Calculated properties

formula  space group  case  functional  calculated maximum bandgap in the neighbourhood of the Fermi energy [eV]  calculated ε(lowest unoccupied) − ε(highest occupied) [eV]
triclinic BiTi5Mg3O15  P1, No. 1  far pair  r²SCAN+D3(BJ)  1.310  1.310
monoclinic ordered Ga0.5Al0.5P0.75Sb0.25  Pm, No. 6  -  GW (G₀W₀@r²SCAN)  1.057  1.057